Relaxed structures from a DFT study of H at the Σ5 (001) twist grain boundary in fcc Cu

They can include metastable forms and reference structures, such as a clean host or a free molecule. Learned potentials proposed many of the starting structures, and made any amorphous part.

A periodic cell (Cu150H), relaxed in r2SCAN with the first 20 atoms held:
151
Lattice="5.6536 5.6536 0 -5.6536 5.6536 0 -2.8221 -0.5261 27.4167" pbc="T T T"
Cu 0.778 2.521 0.184
Cu -0.217 4.824 0.183
Cu -3.695 6.005 0.18
Cu 1.959 6.004 0.18
Cu -1.391 6.999 0.187
Cu 4.263 6.999 0.187
Cu 0.778 8.175 0.184
Cu -0.217 10.479 0.183
Cu -1.39 2.632 25.441
Cu -3.695 3.625 25.447
Cu -5.87 4.803 25.442
Cu -0.216 4.804 25.442
Cu -4.876 7.107 25.445
Cu 0.778 7.106 25.445
Cu -1.39 8.286 25.441
Cu -3.695 9.279 25.447
Cu -2.543 0.307 25.665
Cu -2.543 5.96 25.665
Cu -5.37 3.142 27.379
Cu 0.284 3.142 27.379
Cu -0.875 3.118 1.919
Cu -4.216 4.229 1.918
Cu 1.437 4.229 1.917
Cu -1.99 5.346 1.919
Cu 3.664 5.346 1.918
Cu -3.102 7.655 1.921
Cu 2.552 7.655 1.921
Cu -0.874 8.772 1.92
Cu 0.283 0.847 1.982
Cu 0.283 6.5 1.982
Cu -1.422 1.413 3.721
Cu 0.846 2.552 3.721
Cu -2.546 3.674 3.732
Cu 3.107 3.675 3.731
Cu -0.284 4.796 3.72
Cu -3.669 5.935 3.723
Cu 1.985 5.934 3.721
Cu -1.422 7.067 3.722
Cu 0.846 8.205 3.722
Cu -0.285 10.451 3.72
Cu 0.279 0.847 5.504
Cu -0.85 3.109 5.515
Cu -4.244 4.243 5.513
Cu 1.41 4.243 5.514
Cu -1.978 5.369 5.513
Cu 3.674 5.37 5.514
Cu 0.28 6.5 5.503
Cu -3.114 7.634 5.511
Cu 2.541 7.632 5.512
Cu -0.85 8.764 5.514
Cu -1.415 1.41 7.298
Cu 0.843 2.546 7.297
Cu -2.548 3.676 7.298
Cu -0.284 4.807 7.308
Cu -3.679 5.938 7.295
Cu 1.973 5.938 7.3
Cu -1.416 7.066 7.294
Cu 0.844 8.198 7.295
Cu -2.546 9.33 7.302
Cu -0.285 10.461 7.308
Cu -0.856 3.103 9.088
Cu -4.239 4.242 9.088
Cu 1.416 4.24 9.093
Cu -1.989 5.373 9.087
Cu 3.664 5.374 9.093
Cu -5.371 6.51 9.088
Cu 0.276 6.511 9.089
Cu -3.111 7.632 9.076
Cu 2.538 7.635 9.076
Cu -0.848 8.756 9.088
Cu -5.938 4.809 10.834
Cu -0.294 4.806 10.834
Cu -1.444 1.43 10.888
Cu 0.87 2.531 10.885
Cu -2.563 3.657 10.888
Cu -3.664 5.959 10.89
Cu 1.974 5.967 10.887
Cu -1.444 7.078 10.895
Cu 0.87 8.19 10.894
Cu -2.549 9.302 10.884
Cu -0.795 3.123 12.632
Cu -4.27 4.32 12.637
Cu 1.357 4.275 12.608
Cu -1.966 5.292 12.644
Cu 3.721 5.335 12.614
Cu -5.432 6.492 12.634
Cu 0.195 6.488 12.64
Cu -0.77 8.783 12.638
Cu -3.117 2.026 12.852
Cu -3.107 7.603 12.851
H 2.519 4.843 13.724
Cu -5.899 4.817 14.59
Cu -0.322 4.829 14.591
Cu -1.425 2.511 14.813
Cu 2.016 3.645 14.83
Cu -3.594 3.677 14.8
Cu -2.619 5.981 14.803
Cu 3.077 6.011 14.831
Cu -4.795 7.144 14.805
Cu 0.862 7.171 14.8
Cu -1.431 8.139 14.808
Cu -4.261 5.378 16.548
Cu -0.838 6.497 16.545
Cu 0.274 8.811 16.544
Cu -0.833 0.844 16.552
Cu -3.109 2.005 16.604
Cu 0.269 3.157 16.552
Cu -1.958 4.276 16.551
Cu 1.385 5.392 16.552
Cu -3.112 7.65 16.604
Cu -1.95 9.917 16.554
Cu -1.405 2.57 18.346
Cu -3.676 3.701 18.346
Cu 1.977 3.702 18.341
Cu -2.544 5.951 18.345
Cu 3.111 5.951 18.34
Cu -4.813 7.086 18.346
Cu 0.839 7.092 18.346
Cu -1.404 8.217 18.345
Cu -5.933 4.825 18.358
Cu -0.283 4.827 18.358
Cu -0.849 0.871 20.13
Cu -3.111 1.999 20.12
Cu -5.37 3.13 20.142
Cu 0.285 3.13 20.139
Cu -1.978 4.261 20.132
Cu -4.239 5.39 20.132
Cu 1.414 5.392 20.128
Cu -0.849 6.524 20.133
Cu -3.111 7.654 20.12
Cu -1.978 9.913 20.127
Cu -2.545 0.303 21.905
Cu -1.422 2.564 21.915
Cu -3.666 3.694 21.916
Cu -5.938 4.834 21.917
Cu -0.281 4.833 21.917
Cu -2.545 5.958 21.906
Cu -4.804 7.08 21.914
Cu 0.85 7.08 21.916
Cu -1.422 8.218 21.916
Cu -3.665 9.349 21.915
Cu -5.37 3.129 23.65
Cu 0.285 3.129 23.65
Cu -3.1 1.974 23.713
Cu -1.989 4.285 23.712
Cu -4.215 5.4 23.713
Cu 1.44 5.4 23.714
Cu -6.526 6.513 23.711
Cu -0.873 6.512 23.711
Cu -3.101 7.628 23.713
Cu -1.989 9.938 23.713

A slab (Cu150H), relaxed in r2SCAN with the first 20 atoms held:
151
Lattice="5.6536 5.6536 0 -5.6536 5.6536 0 0 0 38.16" pbc="T T F"
Cu 0.785 1.468 17.111
Cu -1.386 2.646 17.111
Cu 1.963 3.638 17.111
Cu -0.207 4.817 17.111
Cu 0.785 7.121 17.111
Cu -1.386 8.3 17.111
Cu 1.963 9.292 17.111
Cu -0.207 10.47 17.111
Cu -2.538 5.969 17.332
Cu 3.116 5.969 17.332
Cu 0.289 3.142 19.046
Cu 0.289 8.796 19.046
Cu -3.035 4.294 19.266
Cu 2.619 4.294 19.266
Cu -0.863 5.473 19.266
Cu 4.791 5.473 19.266
Cu -4.213 6.466 19.266
Cu 1.441 6.465 19.266
Cu -2.042 7.644 19.266
Cu 3.612 7.644 19.266
H -0.845 6.542 5.885
Cu 0.857 1.45 6.492
Cu -1.411 2.582 6.491
Cu -3.67 3.71 6.495
Cu 1.983 3.71 6.493
Cu -0.284 4.858 6.461
Cu -2.523 5.977 6.461
Cu 3.111 5.968 6.492
Cu 0.836 7.096 6.462
Cu -1.403 8.215 6.462
Cu -0.276 10.491 6.491
Cu -0.843 0.883 8.218
Cu 0.276 3.162 8.204
Cu -1.978 4.27 8.23
Cu 3.691 4.257 8.205
Cu -4.218 5.416 8.206
Cu 1.422 5.4 8.229
Cu -3.11 7.673 8.229
Cu 2.531 7.656 8.205
Cu 0.292 8.802 8.23
Cu -0.843 6.536 8.285
Cu 0.845 1.457 10.009
Cu -1.416 2.572 10.009
Cu -3.671 3.708 10.016
Cu 1.983 3.708 10.017
Cu -0.276 4.83 10.017
Cu -2.548 5.97 10.017
Cu 3.122 5.962 10.007
Cu 0.861 7.102 10.018
Cu -1.408 8.242 10.017
Cu -0.268 10.5 10.009
Cu -0.843 0.884 11.801
Cu 0.284 3.142 11.806
Cu -1.972 4.274 11.797
Cu 3.685 4.276 11.796
Cu -4.236 5.407 11.796
Cu 1.419 5.403 11.797
Cu -0.843 6.537 11.798
Cu -3.106 7.666 11.797
Cu 2.55 7.662 11.796
Cu 0.288 8.797 11.807
Cu 0.855 1.44 13.583
Cu -1.417 2.578 13.583
Cu -3.662 3.708 13.578
Cu 1.992 3.709 13.579
Cu -0.277 4.848 13.585
Cu -2.538 5.97 13.575
Cu 3.114 5.969 13.573
Cu 0.853 7.093 13.585
Cu -1.416 8.231 13.585
Cu -0.276 10.5 13.583
Cu 0.289 3.142 15.317
Cu 0.289 8.797 15.318
Cu -0.867 0.871 15.378
Cu -1.983 4.298 15.382
Cu 3.671 4.299 15.38
Cu -4.21 5.413 15.38
Cu 1.445 5.413 15.382
Cu -0.867 6.525 15.382
Cu -3.095 7.641 15.382
Cu 2.56 7.641 15.381
Cu -0.267 1.471 21
Cu 1.96 2.587 21.002
Cu -1.383 3.698 21.001
Cu -4.809 4.813 21
Cu 0.845 4.813 21.001
Cu -0.267 7.124 21.001
Cu 1.96 8.24 21.001
Cu -1.383 9.351 21
Cu -2.538 5.969 21.064
Cu 3.116 5.969 21.064
Cu -1.972 2.019 22.802
Cu 0.289 3.142 22.813
Cu -3.104 4.265 22.802
Cu 2.55 4.265 22.803
Cu -0.833 5.403 22.803
Cu 4.82 5.403 22.802
Cu -4.243 6.535 22.803
Cu 1.412 6.535 22.803
Cu -1.972 7.673 22.803
Cu 0.289 8.796 22.812
Cu -0.278 1.446 24.594
Cu 1.985 2.575 24.593
Cu -1.407 3.709 24.593
Cu -4.798 4.838 24.594
Cu 0.856 4.838 24.593
Cu -2.538 5.969 24.583
Cu 3.116 5.969 24.583
Cu -0.278 7.1 24.594
Cu 1.985 8.229 24.593
Cu -1.407 9.363 24.593
Cu -1.974 2.011 26.38
Cu 0.289 3.142 26.381
Cu -3.102 4.274 26.38
Cu 2.552 4.274 26.38
Cu -0.843 5.405 26.379
Cu 4.811 5.404 26.38
Cu -4.233 6.533 26.379
Cu 1.421 6.533 26.379
Cu -1.974 7.664 26.379
Cu 0.289 8.796 26.381
Cu -0.277 1.446 28.171
Cu 1.985 2.577 28.171
Cu -1.408 3.708 28.172
Cu -4.799 4.838 28.171
Cu 0.854 4.839 28.171
Cu -2.538 5.969 28.173
Cu 3.116 5.969 28.173
Cu -0.277 7.099 28.171
Cu 1.985 8.23 28.171
Cu -1.407 9.361 28.172
Cu -1.972 2.012 29.969
Cu 0.289 3.142 29.969
Cu -3.104 4.273 29.97
Cu 2.55 4.273 29.97
Cu -0.842 5.403 29.97
Cu 4.812 5.403 29.97
Cu -4.235 6.535 29.969
Cu 1.419 6.535 29.97
Cu -1.972 7.665 29.97
Cu 0.289 8.796 29.969
Cu -0.276 1.446 31.704
Cu 1.985 2.577 31.703
Cu -1.407 3.707 31.704
Cu -4.8 4.838 31.704
Cu 0.853 4.838 31.703
Cu -2.538 5.968 31.703
Cu 3.115 5.969 31.703
Cu -0.276 7.1 31.704
Cu 1.985 8.231 31.704
Cu -1.407 9.361 31.704

A slab (Cu150H), relaxed in r2SCAN with the first 20 atoms held:
151
Lattice="5.6536 5.6536 0 -5.6536 5.6536 0 0 0 38.16" pbc="T T F"
Cu 0.785 1.468 17.111
Cu -1.386 2.646 17.111
Cu 1.963 3.638 17.111
Cu -0.207 4.817 17.111
Cu 0.785 7.121 17.111
Cu -1.386 8.3 17.111
Cu 1.963 9.292 17.111
Cu -0.207 10.47 17.111
Cu -2.538 5.969 17.332
Cu 3.116 5.969 17.332
Cu 0.289 3.142 19.046
Cu 0.289 8.796 19.046
Cu -3.035 4.294 19.266
Cu 2.619 4.294 19.266
Cu -0.863 5.473 19.266
Cu 4.791 5.473 19.266
Cu -4.213 6.466 19.266
Cu 1.441 6.465 19.266
Cu -2.042 7.644 19.266
Cu 3.612 7.644 19.266
Cu 0.855 1.446 6.489
Cu -1.407 2.577 6.489
Cu -3.668 3.708 6.489
Cu 1.986 3.708 6.489
Cu -0.276 4.839 6.489
Cu -2.538 5.969 6.489
Cu 3.116 5.969 6.489
Cu 0.855 7.1 6.489
Cu -1.407 8.23 6.489
Cu -0.277 10.492 6.489
Cu -0.842 0.881 8.22
Cu 0.289 3.142 8.219
Cu -1.972 4.273 8.22
Cu 3.682 4.273 8.22
Cu -4.234 5.404 8.22
Cu 1.419 5.404 8.22
Cu -0.841 6.535 8.22
Cu -3.103 7.666 8.22
Cu 2.55 7.666 8.22
Cu 0.289 8.796 8.219
Cu 0.853 1.447 10.013
Cu -1.406 2.578 10.013
Cu -3.669 3.707 10.013
Cu 1.984 3.707 10.013
Cu -0.276 4.838 10.014
Cu -2.538 5.969 10.011
Cu 3.116 5.969 10.011
Cu 0.854 7.1 10.013
Cu -1.406 8.231 10.013
Cu -0.276 10.491 10.014
Cu -0.842 0.882 11.797
Cu 0.289 3.142 11.807
Cu -1.971 4.273 11.797
Cu 3.682 4.273 11.797
Cu -4.234 5.402 11.797
Cu 1.42 5.402 11.797
Cu -0.842 6.536 11.797
Cu -3.105 7.665 11.797
Cu 2.549 7.665 11.797
Cu 0.289 8.796 11.806
Cu 0.854 1.438 13.583
Cu -1.415 2.576 13.583
Cu -3.661 3.708 13.583
Cu 1.993 3.708 13.583
Cu -0.277 4.846 13.583
Cu -2.538 5.969 13.573
Cu 3.116 5.969 13.573
Cu 0.855 7.092 13.583
Cu -1.415 8.23 13.582
Cu -0.277 10.5 13.582
Cu 0.288 3.142 15.318
Cu 0.289 8.796 15.318
Cu -0.867 0.871 15.381
Cu -1.982 4.298 15.381
Cu 3.672 4.298 15.382
Cu -4.209 5.413 15.381
Cu 1.445 5.413 15.381
Cu -0.867 6.525 15.381
Cu -3.094 7.64 15.38
Cu 2.56 7.64 15.381
Cu -0.267 1.47 21.002
Cu 1.961 2.587 21.001
Cu -1.383 3.698 21.002
Cu -4.81 4.814 21.001
Cu 0.845 4.814 21.002
Cu -0.267 7.126 21.001
Cu 1.959 8.241 21.001
Cu -1.382 9.352 21.002
Cu -2.538 5.969 21.064
Cu 3.117 5.969 21.064
Cu -1.973 2.02 22.802
Cu 0.289 3.143 22.813
Cu -3.104 4.265 22.803
Cu 2.55 4.267 22.803
Cu -0.834 5.404 22.803
Cu 4.821 5.403 22.808
Cu -4.241 6.537 22.804
Cu 1.413 6.536 22.802
Cu -1.972 7.673 22.804
Cu 0.289 8.797 22.817
Cu -0.279 1.449 24.594
Cu 1.984 2.578 24.597
Cu -1.406 3.711 24.593
Cu -4.794 4.84 24.595
Cu 0.856 4.839 24.593
Cu -2.536 5.969 24.586
Cu 3.116 5.971 24.588
Cu -0.276 7.099 24.594
Cu 1.985 8.229 24.598
Cu -1.41 9.362 24.595
Cu -1.973 2.013 26.384
Cu 0.288 3.144 26.385
Cu -3.1 4.272 26.384
Cu 2.552 4.278 26.384
Cu -0.841 5.406 26.384
Cu 4.812 5.403 26.378
Cu -4.235 6.535 26.378
Cu 1.421 6.534 26.383
Cu -1.971 7.666 26.378
Cu 0.288 8.801 26.38
Cu -0.277 1.439 28.167
Cu 1.992 2.579 28.167
Cu -1.407 3.707 28.176
Cu -4.794 4.835 28.176
Cu 0.856 4.842 28.176
Cu -2.543 5.971 28.168
Cu 3.118 5.976 28.179
Cu -0.275 7.11 28.167
Cu 1.984 8.227 28.177
Cu -1.413 9.368 28.177
Cu 0.293 3.135 29.946
Cu -0.844 5.414 29.944
Cu -1.962 2.029 29.985
Cu -3.083 4.267 29.983
Cu 2.529 4.283 29.985
Cu 4.811 5.405 29.968
Cu -4.232 6.533 29.969
Cu 1.412 6.523 29.983
Cu -1.972 7.67 29.969
Cu 0.291 8.798 29.968
Cu -0.273 1.423 31.702
Cu 1.994 2.569 31.701
Cu -4.794 4.83 31.701
Cu -2.545 5.98 31.702
Cu 3.107 5.972 31.701
Cu -0.277 7.127 31.703
Cu 1.995 8.232 31.701
Cu -1.412 9.372 31.702
Cu -1.385 3.716 31.772
Cu 0.832 4.836 31.772
H -0.296 4.316 32.834
